Computed values

Q: What does DFT (r2SCAN) give for a (010)-oriented surface of ScTiGe4 (Amm2) (d_slab = 5.6 Å)?
A: The average DOS within approximately ±0.2 eV of the Fermi level is 0.692 states/eV per atom.

Q: What does v2-sregTM give for a (110)-oriented surface of Hf3Mn2Ag (P4/mmm) (d_slab = 8.8 Å)?
A: The average DOS within approximately ±0.2 eV of the Fermi level is 0.997 states/eV per atom, the degree of spin polarisation around EF is -40.81 % and the largest on-site spin moment is 2.066 Bohr magnetons.

Task: estimate the BLYP result for the (110) surface of Sc3Au2Cu (P4/mmm) (4.7 Å film).
Answer: average DOS within approximately ±0.2 eV of the Fermi level 0.962 states/eV per atom

Q: What does hybrid DFT (HSE06) give for a (0001)-oriented surface of MgPd4Sn2 (R-3m) (d_slab = 21.7 Å)?
A: The average DOS within approximately ±0.2 eV of the Fermi level is 0.360 states/eV per atom.

Task: estimate the DFT (PBEsol) result for a (010)-oriented surface of ScNbP (Pnma) (d_slab = 10.6 Å).
Answer: average DOS within approximately ±0.2 eV of the Fermi level 0.735 states/eV per atom

Task: estimate the DFT-LDA result for a (100)-oriented surface of CaMgCu (Pbcm) (d_slab = 5.7 Å).
Answer: average DOS within approximately ±0.2 eV of the Fermi level 0.740 states/eV per atom

Q: What does DFT (PBEsol) give for a (100)-oriented surface of BaAgSn (P4/nmm) (d_slab = 9.7 Å)?
A: The average DOS within approximately ±0.2 eV of the Fermi level is 0.742 states/eV per atom.

Q: What does HSE12 give for a (010)-oriented surface of AuAg4In (Cmmm) (d_slab = 12.5 Å) (remark: doubtful)?
A: The average DOS within approximately ±0.2 eV of the Fermi level is 0.220 states/eV per atom.

Q: What does DFT (PBEsol) give for a (100)-oriented surface of Ta4CS5 (C2/m) (d_slab = 14.6 Å)?
A: The average DOS within approximately ±0.2 eV of the Fermi level is 0.257 states/eV per atom.

Q: What does hybrid DFT (HSE06) give for a (100)-oriented surface of Ti5PtZn2 (I4/mmm) (d_slab = 7.6 Å)?
A: The average DOS within approximately ±0.2 eV of the Fermi level is 0.964 states/eV per atom.

Q: What does r²SCAN+rVV10 give for the (010) surface of HfW2RuO8 (Cmm2) (10.3 Å film)?
A: The average DOS within approximately ±0.2 eV of the Fermi level is 0.368 states/eV per atom.

Q: What does hybrid DFT (HSE06) give for a (101)-oriented surface of VSn2 (I4/mcm) (d_slab = 6.2 Å)?
A: The average DOS within approximately ±0.2 eV of the Fermi level is 0.094 states/eV per atom, the degree of spin polarisation around EF is 16.76 % and the largest on-site spin moment is 2.018 Bohr magnetons.